DFT results

4H-SiC (P63mc), O on C's site, 4H polytype, hexagonal (h) C site, charge +2, no free-carrier scattering, 1e20 defects/cm³, averaged over directions / PBEsol (partly with r2SCAN force constants) + T-matrix and Boltzmann transport (remark: the same calculation in r2SCAN missed its lab check on dopants that give free carriers; the defect's scattering is probably a little low) / lattice thermal conductivity κ<sub>L</sub> at 300 K for a boundary mean free path of 20 nm 26.3 W/(m K) / lattice thermal conductivity κ<sub>L</sub> at 300 K for a boundary mean free path of 100 nm 60.2 W/(m K) / lattice thermal conductivity κ<sub>L</sub> at 300 K for a boundary mean free path of 1000 nm 121 W/(m K)